Formula & Space group & Method & Remark & Calculated energy band gap [eV] & measured \\
\hline
monoclinic Cu16O24OsSi7 & Pm & B3LYP & - & 2.36 & - \\
GeSi & R-3m & DD-RSH-CAM with spin-orbit coupling & - & 0.68 & Si0.5Ge0.5 (alloy, amorphous): optical gap 1.45 eV (film, hydrogenated a-Si,Ge:H, about 50 at.% Ge, glow discharge, Tauc plot) \\
monoclinic Ca2O5S & P21/c & r²SCANh & - & 5.81 & - \\
triclinic Ge12O48PbSi11 & P1 & HSE06 & - & 4.16 & - \\
monoclinic BeNO4PTh & P21/c & HSE06 & - & 5.78 & - \\
orthorhombic GaO3Sc & Pnma & HSE06 & - & 5.40 & - \\
triclinic H5N8O2Re3W2 & P1 & HSE06 & - & 1.03 & - \\
monoclinic ordered Rb0.5Li0.5O & C2/m & HSE06 & - & 4.46 & - \\
Pb4TeBr6 & Imm2 & r²SCAN+rVV10 & - & 1.95 & - \\
LiMgBeInTe4 & I-4 & HSE06 & - & 2.52 & - \\
orthorhombic Bi2O3 & Pccn & HSE06 & - & 3.19 & Bi2O3 (phase not stated): band gap 2.8 eV (300 K, direct) \\
SbO(SO4)F & P21/c & r²SCAN+rVV10 & - & 3.67 & - \\
monoclinic Na2S3Sn & C2/m & HSE06 & - & 2.61 & - \\
Dy10TiSi9O34 & Cm & HSE06 & 4f levels left out & 4.90 & - \\
chalcopyrite AlCuS2 & - & HSE06+D3 & - & 3.13 & band gap 3.49 eV (chalcopyrite) \\
monoclinic LiO3Sb & C2/m & DD-r²SCANH with spin-orbit coupling & - & 6.38 & - \\